Calculated properties

At the DFT-r2SCAN level, rutile GeO2 (P42/mnm) with Ce on 4.17% of the Ge sites (1.5×10²¹ cm⁻³) (periodic array of neutral dopants, at the undoped r2SCAN lattice, site symmetry mmm, no spin-orbit coupling) (remark: not checked against measurements; another form is close in energy, and other methods may prefer it) shows a dopant scattering potential for electrons (rms matrix element times cell volume, between states 0.73 Å⁻¹ apart and 1.54 eV from the band edge) of 6 eV Å³.

According to PBEsol on r2SCAN geometries, La diffusing by the vacancy mechanism in tantalum nitride (TaN) (P-6m2) (on Ta's site, paired with a vacancy of Ta, rich limits set by the pure elements or spontaneous vacancies, ignoring other compounds) (remark: the same calculation in r2SCAN missed its lab check; may not be converged with the cell's size; a structure wasn't relaxed in its final electronic state; diffusion in real samples may be far faster) has an activation energy of diffusion with equilibrium vacancies (Ta-rich) of 6.12 eV and an activation energy of diffusion with equilibrium vacancies (N-rich) of 3.45 eV.

At the DFT-r2SCAN level, a complex of a vacant Ga site and a Ca-on-Ga substitution in β-gallium oxide (C2/m) (on the Ga site with 4 O neighbours at a mean 1.84 Å and the Ga site with 6 O neighbours at a mean 2.00 Å, net spin 2 μB at charge 0 and 1 μB at charge -1) (remark: the same atoms are lower as another defect; the spin is unsure) shows a mass-weighted displacement ΔQ between the charge states (0/-1) of 2.50 amu^½ Å and a largest displacement of an atom between the charge states (0/-1) of 0.23 Å.

According to LAK on r2SCAN geometries, InGaZnO4 (R3m) with S on 2.78% of the O sites (1.4×10²¹ cm⁻³) (crystal with Ga and Zn in separate layers, periodic array of neutral dopants, site beside 1 Ga and 3 Zn, at the undoped r2SCAN lattice, site symmetry m, no spin-orbit coupling) (remark: not checked against measurements; another form is close in energy, and other methods may prefer it) has a shift of the valence band edge on doping (aligned at the host's cores) of 0.228 eV, a spectral weight kept by the valence band edge of 60 %, a share of the valence band edge on S of 21 %, a shift of the conduction band edge on doping (aligned at the host's cores) of 0.099 eV, a spectral weight kept by the conduction band edge of 97 % and a share of the conduction band edge on S of 1.1 %.

At the r2SCAN with a full core hole level, an O atom (neighbours Ga at 1.80 Å (which has 4 O), Ga at 1.97 Å (5 O), Zn at 2.03 Å (4 O), Zn at 2.49 Å (5 O); 2.17 Å from the defect) at an O vacancy (charge +2; the missing O was bonded to 2 Ga and 2 Zn; nearest metals Ga at 2.1 Å, Zn at 2.2 Å, Zn at 2.5 Å, Ga at 2.6 Å and Ga at 3.4 Å) in amorphous InGaZnO_x (In/Ga/Zn molar ratio 1/2/1) (1 eV broadening, energy scale calibrated to ZnO's measured peak) (remark: not checked against measurements; a learned potential made the glass) shows a peak cross-section of the O K-edge absorption (1st of 3 peaks) of 1.08 Mb, a peak cross-section of the O K-edge absorption (2nd of 3 peaks) of 0.82 Mb and a peak cross-section of the O K-edge absorption (3rd of 3 peaks) of 0.43 Mb.

At the DFT-HSE06 level, a complex of a Si-on-Y substitution and a Ca-on-Y substitution in cubic yttrium oxide (charge -1, spin 1/2, on the Y site with 6 O at a mean 2.28 Å and the Y site with 6 O at a mean 2.28 Å, about C1 symmetry, nucleus: O with 4 Y at 2.23 to 2.30 Å, 4.25 Å from the atom with the most spin) (remark: this charge is never the stable one) shows a net p spin on the atom (in its PAW sphere) of 0.014 electrons.

At the DFT-r2SCAN level, a complex of interstitial C and interstitial C in cubic diamond (carbon) (charge 0, C1 symmetry, further mode above the host's phonon bands: the 2nd highest of 8 calculated, largest on a C with 4 C as neighbours) (remark: the defect has a further local mode, which wasn't calculated) shows a harmonic wavenumber of 1473 cm-1.

According to DFT-PBEsol, Mn migration by the interstitial mechanism in rhombohedral LaAlO3 (R-3c) (path: the lowest for long-range travel along one line, charge 0) (remark: rough, as the host's stress is far from linear; a rival form or path lies close; not checked against measurements) has a migration volume (positive if pressure raises the barrier) of 3.8 Å³.